First-principles data

When Mo₂As₂P [Cm] is calculated with PBEsol, the density of states within about 0.2 eV of the Fermi energy is 0.282 states/eV per atom.

When dhcp Pd [P63/mmc] is calculated with rSCAN, the density of states within about 0.2 eV of the Fermi energy is 2.133 states/eV per atom and the avg. Fermi velocity vF is 2.366 10⁵ m/s.

When In₃GaO [Pm3̄m] is calculated with PBEsol, the density of states within about 0.2 eV of the Fermi energy is 0.582 states/eV per atom, the single-crystal elastic constant C11 is 50.00 GPa, the single-crystal elastic constant C12 is 52.91 GPa and the single-crystal elastic constant C44 is -9.55 GPa.

When WTi₂O₆ [P3̄1m] is calculated with r²SCAN, the density of states within about 0.2 eV of the Fermi energy is 0.325 states/eV per atom, the spin polarisation of the electronic states near the Fermi level is 92.37 % and the maximum spin magnetic moment on a single atom is 1.002 μ_B.

When MgTiCdGa [Pmmm] (-1.5% biaxial strain parallel to (010), zero out-of-plane strain) is calculated with HSE06, the density of states within about 0.2 eV of the Fermi energy is 0.300 states/eV per atom and the avg. Fermi velocity vF is 6.416 10⁵ m/s.

We ran HSE12s on Hf2NiSi2 [C2/m] (+2.4% biaxial strain in the (001) plane) and found that its density of states within about 0.2 eV of the Fermi energy is 0.343 states/eV per atom, its elastic strain energy is 15.60 meV per atom and its average in-plane stress (tensile positive) is 6.810 GPa.

When CoAu₃Ta₄ [P3̄m1] is calculated with LDA, the density of states within about 0.2 eV of the Fermi energy is 0.736 states/eV per atom.

We ran LDA on Sc₃Sn [Pm3̄m] (using the Ti₃Sn cell parameters) and found that its density of states within about 0.2 eV of the Fermi energy is 1.303 states/eV per atom, its avg. Fermi velocity vF is 2.301 10⁵ m/s, its G_VRH is 65.32 GPa, its Young's modulus (Voigt–Reuss–Hill average) is 173.0 GPa, its single-crystal elastic constant C11 is 213.4 GPa and its single-crystal elastic constant C12 is 139.3 GPa.

We ran HSE06 on V₂RhPd [P4/mmm] and found that its density of states within about 0.2 eV of the Fermi energy is 0.664 states/eV per atom and its avg. Fermi velocity vF is 5.081 10⁵ m/s.

When VNi₅ [F4̄3m] (using the TaNi₅ cell parameters) is calculated with SOGGA, the density of states within about 0.2 eV of the Fermi energy is 0.887 states/eV per atom.

When TaCoGe₂ [P4/nmm] is calculated with vdW-DF2, the density of states within about 0.2 eV of the Fermi energy is 0.617 states/eV per atom.

We ran PBEsol+SOC on CoNi₂ [Cmcm] and found that its density of states within about 0.2 eV of the Fermi energy is 1.197 states/eV per atom, its maximum spin magnetic moment on a single atom is 1.680 μ_B and its largest magnitude of the atomic orbital moment μL is 0.072 μ_B.

When MnAuCoGe [F4̄3m] is calculated with r2SCAN-L, the density of states within about 0.2 eV of the Fermi energy is 0.610 states/eV per atom, the avg. Fermi velocity vF is 3.552 10⁵ m/s, the spin polarisation of the electronic states near the Fermi level is -50.14 % and the maximum spin magnetic moment on a single atom is 3.861 μ_B.

When Ir3Se2Te4 [C2/m] is calculated with HSE06, the density of states within about 0.2 eV of the Fermi energy is 0.146 states/eV per atom.

When PbZnTe2 [R-3m] (at 1 GPa) is calculated with PBEsol, the density of states within about 0.2 eV of the Fermi energy is 0.229 states/eV per atom and the avg. Fermi velocity vF is 6.234 10⁵ m/s.

When Ti₂ZrSe₂Te₄ [P3m1] (-1.6% equibiaxial strain in (0001)) is calculated with PBEsol, the density of states within about 0.2 eV of the Fermi energy is 0.634 states/eV per atom.

When FeCo₂Ga [Fm3̄m] (pressurized to 6 GPa) is calculated with PBEsol+SOC, the density of states within about 0.2 eV of the Fermi energy is 0.323 states/eV per atom, the maximum spin magnetic moment on a single atom is 2.708 μ_B and the largest magnitude of the atomic orbital moment μL is 0.051 μ_B.

We ran LDA on Cu3Ag3Sn2Bi2 [Pm] (remark: doubtful) and found that its density of states within about 0.2 eV of the Fermi energy is 0.358 states/eV per atom.

When Mo5CoPd3Pt [Pmm2] (on the lattice of Cu5CoPd3Pt) is calculated with r²SCAN, the density of states within about 0.2 eV of the Fermi energy is 0.800 states/eV per atom, the spin polarisation of the electronic states near the Fermi level is 9.22 % and the maximum spin magnetic moment on a single atom is 1.208 μ_B.

When MnIr₄Al₅ [P4/mmm] is calculated with OFR2, the density of states within about 0.2 eV of the Fermi energy is 0.321 states/eV per atom, the spin polarisation of the electronic states near the Fermi level is -64.21 % and the maximum spin magnetic moment on a single atom is 1.515 μ_B.

We ran rev-vdW-DF2 on NbWCN [Pm] (-1% equibiaxial strain in (001)) and found that its density of states within about 0.2 eV of the Fermi energy is 0.298 states/eV per atom.

When Ca2Rh3P [R-3m] is calculated with PBEsol+SOC, the density of states within about 0.2 eV of the Fermi energy is 0.517 states/eV per atom.

When Tl2BaPtO4 [I-4m2] (on the lattice of K2BaPtO4) is calculated with r²SCAN (remark: doubtful: a missing or small moment may come from starting with too little spin, or none), the density of states within about 0.2 eV of the Fermi energy is 1.159 states/eV per atom.

We ran PBEsol on PbHg4S3Te2 [I4/mmm] and found that its density of states within about 0.2 eV of the Fermi energy is 0.345 states/eV per atom.

When Ti4MnPd3 [P4/mmm] is calculated with HISS, the density of states within about 0.2 eV of the Fermi energy is 0.557 states/eV per atom.

We ran BEEF-vdW on ordered LuSe₀.₈S₀.₂ [I4/mmm] (-3% equibiaxial strain in (001)) and found that its density of states within about 0.2 eV of the Fermi energy is 0.320 states/eV per atom.

We ran r²SCAN on UAl₃ [Pm3̄m] (+0.75% [001] uniaxial strain) (remark: not the ground state) and found that its density of states within about 0.2 eV of the Fermi energy is 0.655 states/eV per atom, its spin polarisation of the electronic states near the Fermi level is 39.51 %, its maximum spin magnetic moment on a single atom is 2.237 μ_B, its elastic strain energy is 0.485 meV per atom and its uniaxial stress σ (positive in tension) is 1.100 GPa.

We ran SOGGA11 on D019 Ti₃In [P6₃/mmc] (-1% equibiaxial strain in (0001)) and found that its density of states within about 0.2 eV of the Fermi energy is 1.059 states/eV per atom, its elastic strain energy is 3.173 meV per atom and its average in-plane stress (tensile positive) is -2.057 GPa.

We ran TASK on Ta₃Ru₄Cu [Pmmm] and found that its density of states within about 0.2 eV of the Fermi energy is 0.276 states/eV per atom.

When Mg₃Y₄Sn [R3̄m] is calculated with WC, the density of states within about 0.2 eV of the Fermi energy is 0.788 states/eV per atom.

When Rh4Ir2In2BC [I4/mmm] is calculated with rMGGAC, the density of states within about 0.2 eV of the Fermi energy is 0.514 states/eV per atom.

We ran M06-SX on Ir₃CuAl₄ [P2/m] and found that its density of states within about 0.2 eV of the Fermi energy is 0.231 states/eV per atom.